crystal, space group, method, result
Ti₂NbTa₂Si₅, R3m, PBE+SOC, density of states within about 0.2 eV of the Fermi level 0.590 states/eV per atom
AlWMo₂, P2/m, WC, density of states within about 0.2 eV of the Fermi level 0.692 states/eV per atom; mean Fermi velocity 4.113 10⁵ m/s